First-principles data

Within r²SCAN + transition-state theory with r²SCAN vibrations, Al3Hf (I4/mmm, no. 139) (0.2 at.% excess Al, D022 structure) (remark: this method missed its lab check on diffusion in compounds; a lower path may exist) is found to have a Arrhenius activation energy at 300 °C of the net-transport (not tracer) diffusivity of Al (along c) of 1.78 eV, a log10 of the net-transport (not tracer) diffusivity of Al in cm²/s at 100 °C (along c) of -26.3, a log10 of the net-transport (not tracer) diffusivity of Al in cm²/s at 300 °C (along c) of -17.9, a log10 of the net-transport (not tracer) diffusivity of Al in cm²/s at 400 °C (along c) of -15.6, a prefactor of the net-transport (not tracer) diffusivity of Al (along c) of 0.005 cm²/s and an activation volume of the net-transport (not tracer) diffusivity of Al (along c) of 0.33 atomic volumes.